La4Y3AlO12 [P-1] (-1.2% biaxial strain in the (100) plane) was studied in PBEsol, where its volume equals 13.8 Å³/atom. ordered Al₂Te₀.₇₅Se₀.₂₅ [Amm2] was studied in HISS, where its density of states within about 0.4 eV of the Fermi level equals 0.248 states/eV per atom. Within PBEsol, Pb₃Ge₅Se₂Te₆ [Cm] is found to have a mean distance from the Pb site to its 6 nearest neighbours of 3.169 Å. Within r2SCAN, Zn₇Al₃ [C2/m] is found to have a density of states within about 0.2 eV of the Fermi level of 0.285 states/eV per atom.